Formula & Method & Remark & Result \\
\hline
amorphous Ga0.4In0.32Zn0.28O1.36 & r2SCAN+rVV10 & a learned potential made the glass & density d 5.83 g cm⁻³ \\
amorphous Hf67La33 oxynitride with 36% N & r2SCAN+rVV10 & a learned potential made the glass & volumetric mass density 8.512 g cm⁻³; elastic modulus 121.565 GPa; mean number of nearest neighbours around a cation 6.009; average bond length 2.257 angstrom; formation energy E_f -2.971 eV per atom \\